| formula | space group | theory | theoretical bandgap [eV] | measured |
|---|---|---|---|---|
| antimonselite (antimony selenide) | - | HSE06+D3 | 0.99 | band gap = 1.18 eV (298 K) |
| BaSnAs2 | I4/mcm | r²SCANh | 0.47 | - |
| ScCoSi | Pnma | r2SCAN meta-GGA | 0.00 | - |
| Fe3Ni4Al8 | Pm-3m | r2SCAN meta-GGA | 0.00 | - |
| Al16P8I13Br11 | P1 | HSE06 hybrid DFT | 3.05 | - |
| cubic perovskite cesium calcium fluoride | - | HSE06 hybrid DFT | 9.24 | - |
| TlLaS2 | R-3m | HSE06 hybrid DFT | 2.58 | - |
| Sc12Hf11WN24 | P-3m1 | r2SCAN meta-GGA | 0.00 | - |
| vanadyl arsenate (VO(AsO4)) | P21/c | HSE06 hybrid DFT | 4.05 | - |
| thorium titanate (ThTi2O6) | P-31m | HSE06 hybrid DFT | 4.86 | - |
| PdTe2 | P-3m1 | r²SCAN+D4 | 0.00 | band gap = 0 eV (C6, a metal, no gap) |
| Ca24HgSn3O32 | Pm-3m | r²SCANh | 2.00 | - |